Neutral V_O (next to 2 Si) in orthorhombic TiSi2O6 (space group No. 21) (36-atom supercell, elemental reference states) was studied in r2SCAN (remark: doubtful: it includes the strain energy of another functional's geometry), where its energy of formation equals 5.97 eV.